Calculated properties

formula, symmetry, system, theory, remark, electron effective mass [m_e]
gallium aluminum phosphide GaAlP₂, "Cm, no. 8", -, DFT-PBEsol, doubtful, 0.34
scandium yttrium aluminum oxide ScYAl₂O₆, "Fm3̄m, no. 225", -, DFT-PBEsol, -, 0.63
Mg₅S₂Se₂Te, "I4mm, no. 107", -, DFT-PBE, -, 0.37
yttrium scandium indium nitride Y₂ScInN₄, "R3m, no. 160", -, DFT-PBE, -, 0.38
Al₃As₂GaP₂, "Pm, no. 6", [001] axis strained uniaxially by +0.8%, PBEsol+SOC, doubtful, 0.20
Br₅ClRb₆, "C2/m, no. 12", -0.5% equibiaxial strain in (100), DFT-PBEsol, -, 0.31
indium aluminum antimonide In₂AlSb₃, "Imm2, no. 44", at the lattice parameters of Ga₂AlSb₃, DFT-PBEsol, -, 0.29
strontium aluminum titanium oxide SrAl₂TiO₆, "R32, no. 155", -, DFT-PBEsol, doubtful, 1.52
Pb3ZrTi2O9, Pmm2, +1.5% biaxial strain in the (100) plane, DFT (LDA), doubtful, 1.06
Bi2PbTiO6, Pmm2, -, DFT-PBE, -, 0.61
O₂PbSTi, "P4mm, no. 99", under 10 GPa, DFT-PBE, doubtful, 0.76
calcium manganese oxide CaMn₂O₄, "C2/c, no. 15", -, DFT-PBE, doubtful, 1.91
gold bismuth fluoride AuBiF₄, "Cmmm, no. 65", -, r²SCAN+D3(BJ), -, 0.67
magnesium cadmium zinc sulfide MgCdZn₂S₄, "Amm2, no. 38", +3.6% equibiaxial strain in (010), DFT-r2SCAN, -, 0.19
Ca-Mg-Bi compound CaMg₂Bi₂, "P3̄m1, no. 164", -, PBE+D3(BJ), -, 0.04
cadmium mercury sulfide CdHgS₂, "R3m, no. 160", at the lattice parameters of MgHgS₂, DFT-PBE, doubtful: the gap is so narrow that the bands may be inverted, 0.03
magnesium zinc oxide Mg₄Zn₃O₇, "R3m, no. 160", under 2 GPa, PBEsol+D3, -, 0.30
Ta2O5, Pbam, +3.6% shear strain between [100] and [010], DFT-PBE, -, 0.72
YInGa2O6, P-3m1, -, vdW-DF, -, 0.28
strontium scandium niobium oxide Sr₂ScNbO₆, "I4/m, no. 87", -, AM05, doubtful, 0.76
gallium aluminum nitride Ga₅AlN₆, "Cm, no. 8", +1.6% equibiaxial strain in (010), DFT-PBEsol, -, 0.17
GeSe₄Sn, -, "2D form, biaxially strained in plane by +2.4%", SCAN, doubtful, 0.33
lead copper oxide PbCu₂O₂, "I4₁/amd, no. 141", -, DFT-PBE, -, 0.37
indium gallium aluminum oxide In₂GaAlO₆, "P6̄m2, no. 187", -, DFT (LDA), -, 0.24